Calculated properties

Formula & Symmetry & Theory & Energy of mixing from ZnSe and HgSe in the F-43m structure [meV/atom] \\
\hline
ordered Zn$_{0.25}$Hg$_{0.75}$Se & P$\bar{4}$3m, cubic & r2SCAN meta-GGA & 11.62 \\
Zn3HgSe4 & P-43m & r2SCAN meta-GGA & 15.93 \\